HISS predicts that an O vacancy with added F near the interface of SiO2 on the polar faces of 4H-SiC (0.9 Å into the amorphous SiO2 from interface 1, the Si face, (0001), of 4H-SiC against SiO2) (remark: one site in one model; shallow levels aren't counted; the passivant doesn't stay bonded at the defect) has a stable charge with the Fermi level at the VBM of 4H-SiC of 1 e and a stable charge with the Fermi level at the CBM of 4H-SiC of -1 e.